borosilicate glass with four B to 15 Si (modelled as Si30B8O72), one HF molecule | PBE0-D3(BJ) on r2SCAN+rVV10 geometries (remark: not checked against measurements; the glass is a bond-switching model) | energy of solution at the energetically preferred site (w.r.t. the free gas, negative means bound, median of 5 model cells) -0.45 eV